Simulation summary

With r²SCAN, we obtain for ZnInLaTeSe2 in Pm a bulk modulus of 21 GPa.
With rVV10, we obtain for a 2D slab of tantalum ditelluride (TaTe2) in R3m (3 layers thick) a density of states within about 0.2 eV of the Fermi level of 0.965 states/eV per atom.